First-principles data

Formula; Symmetry; Case; Functional; Remark; Direct multiphonon capture cross-section at 150 K (hole capture at charge 0) [cm²]; Direct multiphonon capture cross-section at 450 K (hole capture at charge 0) [cm²]; Direct multiphonon capture coefficient at 300 K (hole capture at charge 0) [cm³/s]; Activation energy of the capture cross-section near 300 K (hole capture at charge 0) [eV]
wurtzite GaN; P63mc; Li on Ga's site next to a vacancy of N, net spin 0 μB at charge +1 and 1 μB at charge 0; HSE06 + one-dimensional multiphonon theory; "one charge is never the lowest (negative U); such values missed their lab check badly, and real capture can be far faster"; 3.3e-16; 5.5e-16; 4.5e-09; 0.01
ZnGaInO₄; P2/m, no. 10; Au substituting for Ga, ordered-cation model, N↑ − N↓ equivalent to 1 μB at q = +1 and 0 μB at q = 0; HSE06 + one-dimensional multiphonon theory; "other routes probably dominate; such values missed their lab check badly, and real capture can be far faster"; 7.3e-18; 3.3e-18; 3.7e-11; -0.02